With DFT-LDA, we obtain for intermetallic ScAgCuIn (F-43m, #216) (under biaxial strain of +2% in the (001) plane, other dimensions fixed) a density of states within about 0.2 eV of the Fermi level of 0.412 states/eV per atom and a mean Fermi velocity of 5.855 10⁵ m/s.